## Mo2S3Te5Ti2 in P3m1
HSE06 results
electronic density of states near the Fermi level (within about 0.4 eV): 0.202 states/eV per atom

## Ba2SbTaO6 in C2/m
HSE06 results
theoretical density: 7.341 g/cm^3
mean nearest-neighbour distance: 2.166 Å
lattice constant a: 10.36 Å
lattice parameter b: 5.980 Å
c: 6.029 Å
cell angle beta (conventional cell): 125.4 °

## Al4AsGa2Sb5 in P3m1
M08-SO results
calculated energy band gap: 2.72 eV

## SZr2 in P63/mmc, at 7.5 GPa
OFR2 results
V/N: 19.0 Å³ per atom

## AgCuPdS4 in Imma, at 3 GPa
PBEsol results
remark: doubtful: the average over energy may be far from the value at the Fermi level itself, and can even change the other way
electronic density of states near the Fermi level (within about 0.4 eV): 0.500 states/eV per atom

## C3Ti2W2 in R3m
PBEsol results
electronic density of states near the Fermi level (within about 0.2 eV): 0.481 states/eV per atom

## ScGe2BiS5 in R3m
HSE03 results
calculated min. direct gap: 0.531 eV

## Al2SSe in P2/m
r2SCAN results
calculated min. direct gap: 1.988 eV

## BiCoO3 in Pm-3m
LDA (VWN) results
electronic density of states near the Fermi level (within about 0.2 eV): 0.788 states/eV per atom
spin polarization P close to the Fermi level: -75.27 %
maximum site-projected spin moment: 1.113 μ_B
experimental value: BiCoO3 (tetragonal, P4mm): ordered moment 2.93 μB (for Co, 300 K)

## Fe2Sb3 in R-3c, under biaxial strain of -0.75% in the (0001) plane
HSE06 results
electronic density of states near the Fermi level (within about 0.2 eV): 0.285 states/eV per atom
spin polarization P close to the Fermi level: 20.31 %
maximum site-projected spin moment: 3.054 μ_B

## PdPt7 in Fm-3m, under biaxial strain of +1.5% in the (001) plane
PET-MAD-S 1.6 (machine-learned potential) results
V/N: 15.4 Å³ per atom

## Ti3PtAu2 in P4/mmm
HSE06 results
formation energy from the elements: -0.54 eV atom⁻¹

## PdPt2Al in P4/mmm
PBEsol results
electronic density of states near the Fermi level (within about 0.2 eV): 0.748 states/eV per atom
average electron speed at the Fermi level: 3.789 10⁵ m/s

## CSe2 in P42/mnm, at 3 GPa
LDA results
lowest optical phonon frequency at Γ (imaginary shown as negative): 37.09 cm-1

## GeInLiSe4 in I-4
PET-OMat-S (machine-learned potential) results
lowest optical phonon frequency at Γ (imaginary shown as negative): 64.51 cm-1

## C7H9N in C2/c, at 1.5 GPa
PBEsol+D3 results
calculated energy band gap: 3.35 eV